formula  case  method  remark  areal resistance [fΩ m²]  mean probability of reflection for electrons arriving from the underlying IrAl [%]  mean interface reflection probability for electrons from the upper NiSi2 [%]  area-normalised Landauer conductance, G/A [×10¹⁵ S/m²]
CsCl-type IrAl(110) / Si-terminated fluorite NiSi2(111) junction  listed from the bottom up, strained by up to 1.6%, each crystal's close-packed rows turned from the last one's by 9°  PBEsol + spin-orbit coupling + Landauer transport  the same calculation in r2SCAN missed its lab check on sharp joins of pure metals; an idealized interface  5.85  60.8  79.9  0.1203